{"formula": "MgCdS2", "sg": "#160", "xc": "G0W0+BSE", "refractive index at 589 nm including excitonic effects": 2.324}